ωB97M-V//r²SCAN+rVV10 predicts that the reaction [C6H4N3]* + Ru(tmm)(CO)3 → [C6H4N3]Ru(tmm)(CO)2* + CO (Ru(tmm)(CO)3 = tricarbonyl(trimethylenemethane)ruthenium) at a full inhibitor layer of benzotriazole (bound by benzotriazole + OH* → C6H4N3* + H2O; 2.1 per nm²), less one molecule per cell, on amorphous SiO2 with 4.1 OH/nm² (in-plane cell area 1.45 nm²) (remark: not checked against measurements; a lower path may exist; an unconfirmed saddle; one patch of a glass that a learned potential made; the reference layer relaxed to a lower form; the slab has a lower form) has a transition-state energy (relative to the separated reactants) of 1.17 eV and an activation barrier (from the adsorbed state) of 1.97 eV.
HSE06-D3(BJ)//r²SCAN+rVV10 predicts that the reaction [C5H7O2]* + HfCp2Cl2 → Cl* + [C5H7O2]Hf(C5H5)2Cl (HfCp2Cl2 = dichlorobis(cyclopentadienyl)hafnium) at a full inhibitor layer of acetylacetone (enol) (bound by Hacac + NH2* → C5H7O2* + NH3; 3.4 per nm²) on amorphous Si3N4 with 4.3 NH2 and 4.3 NH per nm² (1.16 nm² cell) (remark: not checked against measurements; from a constrained structure, not a true saddle; its edge-sharing tetrahedra may be unusually reactive; one patch of a glass that a learned potential made; the slab has a lower form) has a transition-state energy (relative to the separated reactants) of 5.07 eV and an activation barrier (from the adsorbed state) of 5.88 eV.
rev-vdW-DF2//r²SCAN+rVV10 gives the reaction Ru(EtCp)(NC4H4) → Ru(EtCp)* + NC4H4* (Ru(EtCp)(NC4H4) = (ethylcyclopentadienyl)(pyrrolyl)ruthenium) at a full inhibitor layer of butanethiol (bound by BuSH → C4H9S* + ½ H2; 5.7 per nm²), less one molecule per cell, on clean ruthenium (0001) surface (in-plane cell area 1.57 nm²) (remark: not checked against measurements; an unconfirmed saddle; the inhibitors move aside, over an unknown barrier; the top may be a constrained point on the way into the layer) a transition-state energy (relative to the separated reactants) of 2.29 eV, an activation barrier (from the adsorbed state) of 2.85 eV and a shift of the transition-state energy by the inhibitor (inhibited less uninhibited surface, each at its best site) of 5.46 eV.
optB88-vdW//r²SCAN+rVV10 gives the reaction Mo(MeCp)(CO)2(NO) → Mo(MeCp)(CO)(NO)* + CO* (Mo(MeCp)(CO)2(NO) = dicarbonyl(methylcyclopentadienyl)(nitrosyl)molybdenum) at a full inhibitor layer of acetylacetone (enol) (bound by Hacac → C5H7O2* + ½ H2; 2.7 per nm²) on bare W(110) (1.48 nm² cell) (remark: not checked against measurements; the top may be a constrained point on the way into the layer) a transition-state energy (relative to the separated reactants) of 1.71 eV and a shift of the transition-state energy by the inhibitor (inhibited less uninhibited surface, each at its best site) of 7.29 eV.